DFT results

| crystal | case | theory | remark | minimum C-Ti distance between adsorbate C and surface Ti [Å] |
|---|---|---|---|---|
| 3-hexyne adsorbed on bare TiN(100) | coverage 0.86 per nm², intact | rev-vdW-DF2 | a bond of the surface opens | 2.08 |